DFT results

Hf3MgN (Cmcm, #63), As atom occupying a N lattice site (As(N)), 25% As substitution / hybrid DFT (HSE06) / N(E) within ~0.4 eV of EF 0.401 states/eV per atom